DFT results

Task: estimate the BLYP result for RbCrF₆ (R3̄, No. 148).
Answer: net magnetic moment μ 0.1 μ_B/atom

Q: What does SevenNet-l3i5+D3(BJ) (machine-learned potential) give for LaBiO2IBr (Imm2)?
A: The mean atomic volume is 24 Å³/atom.

Q: What does r²SCAN+D3(BJ) give for a 2D form of NbS₂H (R3m, No. 160) (2L)?
A: The E_vac − E_VBM is 6.5 eV.

Q: What does r²SCAN+SOC give for a neutral carbon vacancy in Ta₄CN (C2/m, No. 12) (36-atom host supercell, chemical potentials taken from the elemental phases) (remark: doubtful: it includes the strain energy of another functional's geometry)?
A: The E_form is 2.5 eV.

Task: estimate the DFT (PBEsol) result for an indium atom occupying a zinc lattice site (8-fold site) in Ir₂AuZn₃ (C2/m, No. 12) (1 out of 12).
Answer: D(E) averaged from about 0.4 eV below to about 0.4 eV above E_F 0.252 states/eV per atom

Task: estimate the r2SCAN meta-GGA result for an arsenic atom occupying a copper lattice site (site 1 of 2) in Sr₂Cu₃O₅ (Cmmm, No. 65) (1 out of 12).
Answer: D(E) averaged from about 0.4 eV below to about 0.4 eV above E_F 0.205 states/eV per atom

Task: estimate the DSH+SOC result for GaBP₂ (Pmc2₁, No. 26).
Answer: calculated maximum bandgap in the neighbourhood of the Fermi energy 1.011 eV and calculated electronic gap between occupied and empty levels 1.011 eV

Task: estimate the DFT (PBEsol) result for VFePt₂ (Pmmn, No. 59) (remark: doubtful).
Answer: lattice parameter a 4.297 Å, b-axis lattice constant 5.338 Å, c-axis length 4.689 Å, crystallographic density D_x 15.35 g cm⁻³, mean distance to the closest neighbouring atom 2.625 Å and closest atom–atom distance 2.622 Å

Task: estimate the r²SCAN+SOC result for the neutral yttrium self-interstitial in Y₃Zn₂Al₃ (Cmcm, No. 63) (48-atom host supercell).
Answer: D(E) averaged from about 0.4 eV below to about 0.4 eV above E_F 0.598 states/eV per atom

Q: What does SG4 give for a chlorine atom occupying a tellurium lattice site in a sheet of Sc₂PTe₂ (12.5% Cl substitution)?
A: The D(E) averaged from about 0.4 eV below to about 0.4 eV above E_F is 0.433 states/eV per atom.

Q: What does r2SCAN meta-GGA give for a neutral strontium vacancy in SrPd₂S₄ (P2₁/m, No. 11) (28-atom host supercell)?
A: The average outward breathing displacement of the defect's nearest neighbours is 0.038 Å and the max. displacement of host atoms is 0.215 Å.

Task: estimate the HSE06 hybrid DFT result for the (11-20) surface of YScCS (P63mc) (8.9 Å film).
Answer: mean distance to the closest neighbouring atom 2.319 Å, height difference between the highest and lowest nuclei in the film 7.968 Å and closest atom–atom distance 2.140 Å

Q: What does r2SCAN meta-GGA give for Sb substituting for As in LaPdAs (P63/mmc) (1 in 8)?
A: The lattice parameter a is 4.433 Å, the c-axis length is 8.048 Å, the ⟨d_NN⟩ (dopant site, 3-fold coordination) is 2.651 Å and the relative change in volume per atom is 1.782 %.

Task: estimate the MACE-MPA-0 (machine-learned potential) result for Sc₃PdGe₃ (C2/m, No. 12).
Answer: mean atomic volume 19 Å³/atom

Q: What does HSE06 hybrid DFT give for the (100) surface of Sn3Ge2Si (I-4m2) (8.6 Å film, hydrogen-capped)?
A: The calculated bandgap is 1.5 eV.

Task: estimate the mBEEF result for a manganese atom occupying a molybdenum lattice site in alpha-MoO₃ (Pnma, No. 62) (25% Mn substitution).
Answer: total spin moment m_s of the cell 1 μ_B and maximum local spin moment 0.992 μ_B

Task: estimate the LDA+SOC result for PdNi₃(112̄0) surface (R3̄m, No. 166) (3.9 Å thick layer).
Answer: electron work function 5.0 eV

Q: What does DFT-LDA give for Zn₃RuOs₂F₁₈ (P3, No. 143)?
A: The calculated bandgap is 0.0 eV.

Task: estimate the OFR2 result for Nb₄AlGeC₂ (P6̄m2, No. 187) (remark: doubtful: it includes the strain energy of another functional's geometry).
Answer: formation energy per atom -0.6 eV/atom

Q: What does PBEsol+SOC give for BaFeTeO₆ (P312, No. 149)?
A: The maximum local spin moment is 1.733 μ_B and the largest absolute orbital contribution to an atom's magnetic moment is 0.006 μ_B.

Task: estimate the AM05 result for TiAl (Pmma, No. 51).
Answer: D(E) averaged from about 0.2 eV below to about 0.2 eV above E_F 1.087 states/eV per atom

Task: estimate the DFT (PBEsol) result for HgZnSeTe (Pmn21).
Answer: lowest ω_opt(Γ) (< 0 if imaginary) 19.57 1/cm

Q: What does r²SCAN+D3(BJ)-ATM give for a neutral aluminum vacancy in Y₂InAlN₄ (Pm, No. 6) (32-atom host supercell, chemical potentials taken from the elemental phases)?
A: The E_form is 7.9 eV.

Task: estimate the DFT (PBEsol) result for RuNbO₄ (P4̄2₁m, No. 113).
Answer: D(E) averaged from about 0.4 eV below to about 0.4 eV above E_F 0.352 states/eV per atom

Q: What does DFT (PBEsol) give for ordered Ta₀.₈₇₅Nb₀.₁₂₅(100) surface (I4/mmm, No. 139) (9.3 Å thick layer)?
A: The electron work function is 4.9 eV.

Task: estimate the HSE06 hybrid DFT result for KClF₂ (R3̄m, No. 166).
Answer: calculated maximum bandgap in the neighbourhood of the Fermi energy 5.147 eV and calculated electronic gap between occupied and empty levels 5.147 eV

Task: estimate the DFT (PBEsol) result for a chromium atom occupying an iron lattice site in FeCo₂Ga (Fm3̄m, No. 225) (1 out of 8).
Answer: substitution energy E_sub 0.5 eV

Q: What does DFT (PBEsol) give for CdCo₂F₆(101̄0) surface (P3̄1m, No. 162) (4.5 Å thick layer)?
A: The surface energy is 0.7 J/m2.

Q: What does PET-OMat-S (machine-learned potential) give for a neutral arsenic vacancy in Bi₃AsS₃ (P2₁/m, No. 11) (28-atom host supercell, chemical potentials taken from the elemental phases)?
A: The E_form is 1.1 eV.

Q: What does MS-PBEl give for the (110) surface of ZrTiCoPd (P4mm) (8.3 Å film)?
A: The D(E) averaged from about 0.2 eV below to about 0.2 eV above E_F is 0.834 states/eV per atom.

Task: estimate the HSE06 hybrid DFT result for Sc₂V₂AsP₃O₁₆ (Cm, No. 8).
Answer: calculated bandgap 3.4 eV

Q: What does r²SCAN+SOC give for a tin atom occupying an indium lattice site in La₃In₄Ge (I4/mcm, No. 140) (1 out of 16)?
A: The substitution energy E_sub is -0.4 eV.